Relaxed structures from a DFT study of CHCHC adsorbed on Al-terminated Ni2Al3(10-11)

They can include metastable forms and reference structures, such as a clean host or a free molecule. Learned potentials proposed many of the starting structures, and made any amorphous part.

A slab (Al60C3H2Ni30), relaxed in rev-vdW-DF2 with the first 50 atoms held:
95
Lattice="11.7163 0 0 -5.5533 10.3166 0 0 0 25" pbc="T T F"
Al 5.361 1.13 6
Al 1.908 3.193 6
Al -1.546 5.256 6
Al 6.716 7.32 6
Al 3.262 9.383 6
Al 2.685 0.572 6.107
Al 8.154 1.882 6.054
Al -0.769 2.635 6.107
Al 4.7 3.946 6.054
Al 7.493 4.698 6.107
Al 1.246 6.009 6.054
Al 4.039 6.762 6.107
Al -2.208 8.072 6.054
Al 0.585 8.825 6.107
Al 6.055 10.136 6.054
Ni 9.837 0.777 7.418
Ni 6.383 2.841 7.418
Ni 2.929 4.904 7.418
Ni -0.524 6.967 7.418
Ni -3.978 9.031 7.418
Ni 7.162 0.221 7.528
Ni 3.708 2.284 7.528
Ni 0.254 4.348 7.528
Ni -3.2 6.411 7.528
Ni 5.063 8.474 7.528
Al 2.598 0.427 8.839
Al -0.856 2.49 8.839
Al 7.407 4.553 8.839
Al 3.953 6.617 8.839
Al 0.499 8.68 8.839
Al 5.391 1.179 8.892
Al 8.184 1.932 8.946
Al 1.937 3.243 8.892
Al 4.73 3.995 8.946
Al -1.517 5.306 8.892
Al 1.276 6.059 8.946
Al 6.746 7.369 8.892
Al -2.178 8.122 8.946
Al 3.292 9.433 8.892
Al 6.085 10.185 8.946
Ni 7.074 0.074 10.257
Ni 3.62 2.138 10.257
Ni 0.166 4.201 10.257
Ni -3.287 6.264 10.257
Ni 4.975 8.328 10.257
Ni 0.945 1.582 10.366
Ni 9.207 3.645 10.366
Ni 5.753 5.708 10.366
Ni 2.299 7.771 10.366
Ni -1.155 9.835 10.366
Al 8.1 1.795 11.639
Al 4.65 3.857 11.639
Al 1.19 5.936 11.646
Al 6.018 10.052 11.646
Al 2.603 0.45 11.704
Al -0.846 2.501 11.703
Al 3.958 6.631 11.703
Al -2.27 7.967 11.712
Al 0.517 8.696 11.704
Al 5.413 1.216 11.765
Al 1.958 3.284 11.772
Al 7.445 4.618 11.764
Al -1.472 5.346 11.757
Al 6.759 7.428 11.757
Al 3.319 9.47 11.772
Ni 0.813 1.418 13.209
Ni 9.082 3.458 13.167
Ni 5.649 5.509 13.167
Ni 2.218 7.578 13.209
Ni -1.249 9.677 13.168
Ni 9.923 0.839 13.277
Ni 6.418 2.898 13.277
Ni 2.943 5.008 13.277
Ni -0.493 7.093 13.254
Ni -3.882 9.118 13.255
Al 8.02 1.597 14.418
Al 4.513 3.692 14.418
Al -1.744 5.374 14.416
Al 0.992 5.747 14.416
Al 6.913 7.202 14.417
Al 5.944 9.787 14.415
Al 2.702 0.652 14.456
Al 5.345 1.101 14.473
Al -0.767 2.78 14.452
Al 1.866 3.199 14.474
Al 4.167 6.832 14.452
Al 0.648 8.878 14.456
Al 3.286 9.35 14.475
Al 7.427 4.588 14.605
Al -2.189 8.101 14.779
C 8.348 6.128 15.435
C -2.306 7.897 16.728
C -3.004 6.729 16.754
H -1.998 8.404 17.646
H -3.309 6.214 17.679

A slab (Al60C3H2Ni30), relaxed in rev-vdW-DF2 with the first 50 atoms held:
95
Lattice="11.7163 0 0 -5.5533 10.3166 0 0 0 25" pbc="T T F"
Al 5.361 1.13 6
Al 1.908 3.193 6
Al -1.546 5.256 6
Al 6.716 7.32 6
Al 3.262 9.383 6
Al 2.685 0.572 6.107
Al 8.154 1.882 6.054
Al -0.769 2.635 6.107
Al 4.7 3.946 6.054
Al 7.493 4.698 6.107
Al 1.246 6.009 6.054
Al 4.039 6.762 6.107
Al -2.208 8.072 6.054
Al 0.585 8.825 6.107
Al 6.055 10.136 6.054
Ni 9.837 0.777 7.418
Ni 6.383 2.841 7.418
Ni 2.929 4.904 7.418
Ni -0.524 6.967 7.418
Ni -3.978 9.031 7.418
Ni 7.162 0.221 7.528
Ni 3.708 2.284 7.528
Ni 0.254 4.348 7.528
Ni -3.2 6.411 7.528
Ni 5.063 8.474 7.528
Al 2.598 0.427 8.839
Al -0.856 2.49 8.839
Al 7.407 4.553 8.839
Al 3.953 6.617 8.839
Al 0.499 8.68 8.839
Al 5.391 1.179 8.892
Al 8.184 1.932 8.946
Al 1.937 3.243 8.892
Al 4.73 3.995 8.946
Al -1.517 5.306 8.892
Al 1.276 6.059 8.946
Al 6.746 7.369 8.892
Al -2.178 8.122 8.946
Al 3.292 9.433 8.892
Al 6.085 10.185 8.946
Ni 7.074 0.074 10.257
Ni 3.62 2.138 10.257
Ni 0.166 4.201 10.257
Ni -3.287 6.264 10.257
Ni 4.975 8.328 10.257
Ni 0.945 1.582 10.366
Ni 9.207 3.645 10.366
Ni 5.753 5.708 10.366
Ni 2.299 7.771 10.366
Ni -1.155 9.835 10.366
Al 8.117 1.785 11.637
Al 4.65 3.849 11.631
Al -2.275 7.983 11.636
Al 5.992 10.054 11.64
Al 2.604 0.449 11.696
Al -0.844 2.505 11.719
Al 7.427 4.571 11.699
Al 1.189 5.923 11.65
Al 3.953 6.62 11.685
Al 0.503 8.693 11.696
Al 5.418 1.212 11.768
Al 1.959 3.282 11.769
Al -1.496 5.346 11.757
Al 6.746 7.399 11.832
Al 3.299 9.454 11.858
Ni 5.646 5.506 13.144
Ni -1.26 9.653 13.14
Ni 0.841 1.387 13.227
Ni 6.439 2.914 13.23
Ni 9.095 3.483 13.177
Ni 2.178 7.599 13.198
Ni -3.91 9.122 13.22
Ni 9.879 0.863 13.274
Ni 2.984 4.977 13.289
Ni -0.5 7.04 13.259
Al 8.03 1.67 14.425
Al 4.558 3.641 14.408
Al 1.085 5.765 14.432
Al 4.107 6.842 14.375
Al -2.362 7.87 14.438
Al 5.89 9.827 14.39
Al 2.759 0.621 14.455
Al 5.43 1.056 14.469
Al -0.761 2.678 14.48
Al 1.882 3.176 14.478
Al 7.485 4.731 14.473
Al -1.584 5.249 14.456
Al 0.581 8.84 14.454
Al 6.756 7.274 14.607
Al 3.2 9.403 14.726
C 5.165 8.217 15.406
C 4.547 8.529 16.732
C 3.366 9.199 16.692
H 2.821 9.482 17.597
H 5.061 8.216 17.656
